Calculated properties

Compound  Symmetry  System  Theory  Remark  Result
Bi3SbTe6  R-3m, rhombohedral  carbon incorporated on the tellurium sublattice, an ordered alloy, on the 6c site with 3 Bi neighbours at a mean 3.07 Å  r²SCAN+rVV10  a lower state may be missing; the spin is unsure  number of unpaired electrons per defect of charge -1 1; number of unpaired electrons per defect of charge -2 0.0
Al7BN8  Cm, monoclinic  beryllium incorporated on the aluminum sublattice, an ordered alloy, on the 4b site with 4 N neighbours at a mean 1.90 Å  DFT-r2SCAN  -  number of unpaired electrons per defect of charge +2 1; number of unpaired electrons per defect of charge +1 0.0; number of unpaired electrons per defect of charge -1 0.0; local magnetic moment on the Be atom in charge state +2, within its PAW sphere 0.02 μ_B
rhombohedral BaTiO3  R3m, rhombohedral  bromine incorporated on the oxygen sublattice  DFT-r2SCAN  -  number of unpaired electrons per defect of charge +1 0.0; number of unpaired electrons per defect of charge 0 1
luzonite Ga3AlAs4  -  interstitial iron, an ordered alloy  DFT-r2SCAN  a lower state may be missing  number of unpaired electrons per defect of charge +2 4; number of unpaired electrons per defect of charge +1 3; number of unpaired electrons per defect of charge 0 2; local magnetic moment on the Fe atom in charge state +2, within its PAW sphere 3.21 μ_B; local magnetic moment on the Fe atom in charge state +1, within its PAW sphere 2.79 μ_B; local magnetic moment on the Fe atom in charge state 0, within its PAW sphere 2.22 μ_B
HfZrO4  P-1, triclinic  cerium incorporated on the hafnium sublattice, an ordered alloy  DFT-r2SCAN  -  number of unpaired electrons per defect of charge 0 0.0; number of unpaired electrons per defect of charge -1 1; local magnetic moment on the Ce atom in charge state -1, within its PAW sphere 0.91 μ_B
cubic Sc2O3  -  cobalt incorporated on the scandium sublattice, on the 8a site with 6 O neighbours at a mean 2.12 Å  DFT-r2SCAN  -  number of unpaired electrons per defect of charge +2 2; number of unpaired electrons per defect of charge +1 1; number of unpaired electrons per defect of charge -1 3; number of unpaired electrons per defect of charge -2 2; local magnetic moment on the Co atom in charge state +2, within its PAW sphere 1.52 μ_B; local magnetic moment on the Co atom in charge state +1, within its PAW sphere 1.01 μ_B
YAl3N4  Cm  Re on Al's site, an ordered alloy, on the 2a site with 4 N neighbours at a mean 1.96 Å  DFT-r2SCAN  the spin is unsure  number of unpaired electrons per defect of charge +4 0.0; number of unpaired electrons per defect of charge +3 1; number of unpaired electrons per defect of charge +2 2; number of unpaired electrons per defect of charge +1 1; number of unpaired electrons per defect of charge 0 2; number of unpaired electrons per defect of charge -1 1
Dy2O3  Ia-3  interstitial Co  DFT-r2SCAN  a lower state may be missing; 4f moments left out  number of unpaired electrons per defect of charge +4 1; number of unpaired electrons per defect of charge +3 0.0; number of unpaired electrons per defect of charge +2 3; number of unpaired electrons per defect of charge +1 2; number of unpaired electrons per defect of charge -1 0.0; local magnetic moment on the Co atom in charge state +4, within its PAW sphere 1.01 μ_B
rhombohedral Bi2Se3  R-3m, rhombohedral  copper incorporated on the bismuth sublattice  r²SCAN+rVV10  the spin is unsure  number of unpaired electrons per defect of charge -1 1; number of unpaired electrons per defect of charge -2 0.0
MgZn7Se8  F-43m, cubic  chromium incorporated on the zinc sublattice, an ordered alloy, on the 4b site with 4 Se neighbours at a mean 2.47 Å  DFT-r2SCAN  -  number of unpaired electrons per defect of charge +2 2; number of unpaired electrons per defect of charge +1 3; number of unpaired electrons per defect of charge 0 4; number of unpaired electrons per defect of charge -1 5; local magnetic moment on the Cr atom in charge state +2, within its PAW sphere 2.52 μ_B; local magnetic moment on the Cr atom in charge state +1, within its PAW sphere 2.95 μ_B
rhombohedral Bi2Te3  -  tungsten incorporated on the bismuth sublattice  r²SCAN+rVV10  the spin is unsure  number of unpaired electrons per defect of charge +3 0.0; number of unpaired electrons per defect of charge +2 1; number of unpaired electrons per defect of charge +1 2; number of unpaired electrons per defect of charge 0 3; local magnetic moment on the W atom in charge state +2, within its PAW sphere 1.25 μ_B; local magnetic moment on the W atom in charge state +1, within its PAW sphere 1.88 μ_B
wurtzite BeO  -  platinum incorporated on the beryllium sublattice  DFT-r2SCAN  the spin is unsure  number of unpaired electrons per defect of charge +3 1; number of unpaired electrons per defect of charge +1 1; number of unpaired electrons per defect of charge -1 1; number of unpaired electrons per defect of charge -2 0.0; number of unpaired electrons per defect of charge -4 0.0; local magnetic moment on the Pt atom in charge state +3, within its PAW sphere 0.43 μ_B
2H-MoSe2  -  iron incorporated on the molybdenum sublattice  r²SCAN+rVV10  -  number of unpaired electrons per defect of charge +1 1; number of unpaired electrons per defect of charge 0 2; number of unpaired electrons per defect of charge -1 3; number of unpaired electrons per defect of charge -2 4; local magnetic moment on the Fe atom in charge state +1, within its PAW sphere 1.61 μ_B; local magnetic moment on the Fe atom in charge state 0, within its PAW sphere 1.77 μ_B
Zn4SeS3  P-43m, cubic  scandium incorporated on the zinc sublattice, an ordered alloy  DFT-r2SCAN  -  number of unpaired electrons per defect of charge +1 0.0; number of unpaired electrons per defect of charge 0 1